Calculated properties

Compound; Symmetry; Functional; Remark; Energy of mixing from Ga3AlN4 and In3AlN4 in the Pm structure [meV/atom]
monoclinic AlGaIn2N4; Pm; revPBE; doubtful: it includes the strain energy of another functional's geometry; -1.653